First-principles data

Crystal & Symmetry & System & Theory & DOS near EF (about ±0.4 eV) [states/eV per atom] \\
\hline
HfZrC2 & #123 & - & DFT (PBE) & 0.148 \\
ZrTiSi2 & Pmc21 & Al substituting for Si (next to 2 Si, 3 Ti and 4 Zr), 1 in 16 & DFT (PBEsol) & 0.385 \\